| Crystal | Case | Theory | Mean NN distance [Å] | z_max − z_min of the atomic positions [Å] | Minimum distance from Se to its nearest neighbors [Å] | Longest Se bond length in the first coordination shell [Å] | in-plane lateral strain [%] |
|---|---|---|---|---|---|---|---|
| MoSSe | freestanding sheet, +0.8% uniaxial strain in its plane, at right angles to a shortest lattice vector | LDA | 2.425 | 3.209 | 2.501 | 2.507 | -0.172 |